Q: What does HSE06 on r²SCAN geometries give for F-43m GaAs with [S_As] = 1.4×10²¹ cm⁻³ (6.25% of As sites) (periodic array of neutral dopants, at the undoped r2SCAN lattice, no spin-orbit coupling) (remark: this method missed its lab check)?
A: The calculated band-gap change ΔE<sub>g</sub> for jellium electron doping of the pure host to the same carrier concentration is -0.014 eV.

Q: What does TASK on r²SCAN geometries give for Si<sub>3</sub>Ge (P-4m2) with a substitutional B concentration of 7.5×10²⁰/cm³ (6.25% of Ge lattice sites) (ordered alloy, periodic array of neutral dopants, at the undoped r2SCAN lattice, no spin-orbit coupling) (remark: the same calculation in HSE06 missed its lab check)?
A: The calculated band-gap change ΔE<sub>g</sub> for jellium hole doping of the pure host to the same carrier concentration is 0.017 eV, the optical mass m<sub>opt</sub> with the acceptors replaced by host atoms and jellium at the same hole count is 0.316 m_e and the unscreened plasma frequency ħω_p (undoped host, same hole density, compensating jellium) is 1.81 eV.

Task: estimate the HSE06 on r²SCAN geometries result for F-43m InAs with [Si_As] = 1.1×10²¹ cm⁻³ (6.25% of As sites) (periodic array of neutral dopants, at the undoped r2SCAN+rVV10 lattice, no spin-orbit coupling) (remark: this method missed its lab check).
Answer: calculated band-gap change ΔE<sub>g</sub> for jellium hole doping of the pure host to the same carrier concentration -0.011 eV, absorption-edge blueshift for the pristine host with as many holes and a uniform compensating background 0.585 eV, optical mass m<sub>opt</sub> with the acceptors replaced by host atoms and jellium at the same hole count 0.478 m_e and unscreened plasma frequency ħω_p (undoped host, same hole density, compensating jellium) 1.79 eV

Q: What does LAK on r²SCAN+rVV10 geometries give for 2H-MoTe2 (P63/mmc) with As on 2.08% of the Te sites (5.4×10²⁰ cm⁻³) (bulk layered crystal, periodic array of neutral dopants, at the undoped r2SCAN+rVV10 lattice, no spin-orbit coupling) (remark: the same calculation in HSE06 missed its lab check)?
A: The calculated band-gap change ΔE<sub>g</sub> for jellium hole doping of the pure host to the same carrier concentration is -0.001 eV.

Task: estimate the TASK on r²SCAN+rVV10 geometries result for 2H-WS2 (P63/mmc) with V on 4.17% of the W sites (7.7×10²⁰ cm⁻³) (bulk layered crystal, periodic array of neutral dopants, at the undoped r2SCAN+rVV10 lattice, no spin-orbit coupling) (remark: the same calculation in HSE06 missed its lab check).
Answer: calculated band-gap change ΔE<sub>g</sub> for jellium hole doping of the pure host to the same carrier concentration 0.005 eV, optical mass m<sub>opt</sub> with the acceptors replaced by host atoms and jellium at the same hole count 0.761 m_e and unscreened plasma frequency ħω_p (undoped host, same hole density, compensating jellium) 1.18 eV

Task: estimate the LAK on r²SCAN+rVV10 geometries result for 2H-WS<sub>2</sub> (space group P63/mmc) with P replacing 1.56% of the S atoms (5.7×10²⁰ cm⁻³) (bulk layered crystal, periodic array of neutral dopants, at the undoped r2SCAN+rVV10 lattice, no spin-orbit coupling) (remark: the same calculation in HSE06 missed its lab check).
Answer: calculated band-gap change ΔE<sub>g</sub> for jellium hole doping of the pure host to the same carrier concentration 0.003 eV, optical mass m<sub>opt</sub> with the acceptors replaced by host atoms and jellium at the same hole count 0.744 m_e and unscreened plasma frequency ħω_p (undoped host, same hole density, compensating jellium) 1.03 eV

Q: What does DFT (r2SCAN) give for F-43m InAs with [Sn_In] = 1.1×10²¹ cm⁻³ (6.25% of In sites) (periodic array of neutral dopants, at the undoped r2SCAN+rVV10 lattice, no spin-orbit coupling) (remark: the same calculation in HSE06 missed its lab check)?
A: The calculated band-gap change ΔE<sub>g</sub> for jellium electron doping of the pure host to the same carrier concentration is -0.015 eV.

Q: What does TASK on r²SCAN geometries give for GaN (P63mc) with Se on 2.78% of the N sites (1.2×10²¹ cm⁻³) (periodic array of neutral dopants, at the undoped r2SCAN lattice, no spin-orbit coupling) (remark: the same calculation in HSE06 missed its lab check)?
A: The calculated band-gap change ΔE<sub>g</sub> for jellium electron doping of the pure host to the same carrier concentration is -0.045 eV, the optical band gap widening (undoped host, same electron concentration, jellium background) is 1.480 eV, the m*<sub>e</sub>,opt of the undoped host at matched carrier density with jellium compensation is 0.444 m_e and the unscreened plasma energy E<sub>p</sub> of the undoped host with an equal conduction-electron density on a uniform positive background is 1.95 eV.